Calculated properties

| formula | symmetry | case | method | remark | result |
|---|---|---|---|---|---|
| third transition state in the aqueous cleavage of the Si-Ge bond of Si(OSiH3)2(GeH3)-GeH3 (a cluster model of SiGe under its native oxide) by HF | - | 3 further explicit waters, etchant at 1 mol/L, associative path; at this point: H transfer | ωB97M-V/SMD//B3LYP-D4 | - | intrinsic atomic orbital (IAO) charge on the Si center 1.60 e; IAO charge on the leaving Ge -0.22 e |
| wurtzite AlN:Ca (18.8% of cation sites) with compensating N vacancies (6.25% of N sites) | - | unstressed, disorder represented by a single Al<sub>39</sub>Ca<sub>9</sub>N<sub>45</sub> quasirandom cell | HSE06 | this method missed its lab check | computed energy gap (counting any defect levels) 1.86 eV |
| Ruddlesden-Popper Ba3Sn2O7 | - | stress-free | PBEsol | not checked against measurements | energy relative to 2 perovskite BaSnO3 + 1 rock-salt BaO -509.5 meV per formula unit |
| HfZrO4 | P21 | N on O's site, an ordered alloy, on the 2a site with 2 Zr + 1 Hf + 1 O neighbours at a mean 2.21 Å | HSE06 | not checked against measurements | emission FWHM at room temperature for electron capture in charge state 0 0.68 eV |
| lanthanum gold silicide (LaAu<sub>2</sub>Si<sub>2</sub>) | I4/mmm | r²SCAN geometry | r²SCAN + Boltzmann transport with a constant mean free path | this method missed its lab check | ordinary R<sub>H</sub> (B ∥ a, B → 0, 295 K) 4.16 ×10⁻¹⁰ m³/C; low-field ordinary Hall coefficient R<sub>H</sub> at 295 K for B ∥ c 1.90 ×10⁻¹⁰ m³/C; orientationally averaged weak-field ordinary Hall coefficient at 295 K 3.41 ×10⁻¹⁰ m³/C |
| bare Si(100), with buckled dimers (p(2×2)) | - | O atom (in C5MoO5; bonded to C, and to Si of the surface) of reacted Mo(CO)6 (split into C5MoO5 (on Si) and CO (on Si)), coverage 0.85 per nm² | r²SCAN+rVV10 | other products may be lower | r(O-C) 1.20 Å; d(O–Si_surf) 1.91 Å; height relative to the topmost heavy atom of the surface before adsorption 1.2 Å |
| Al<sub>3</sub>Ta (tantalum trialuminide) | I4/mmm | tantalum monovacancy, TiAl3 prototype, Pearson symbol tI8 | r2SCAN | this method missed its lab check on diffusion in compounds; a lower path may exist | E<sub>m</sub> in the basal plane 4.50 eV; basal-plane diffusion activation energy Q, E<sub>f</sub> + E<sub>m</sub>, stoichiometric composition at 300 °C 5.91 eV |
| SiMe2Cl2 adsorbed on hydroxylated anatase TiO2(001), with 4.7 terminal OH per nm² | - | coverage 0.78 per nm², intact | ωB97M-V//r²SCAN+rVV10 | not checked against measurements; the real surface's reconstruction is left out | adsorption energy, defined as E(adsorbate/surface) − E(surface) − E(free adsorbate) -0.86 eV |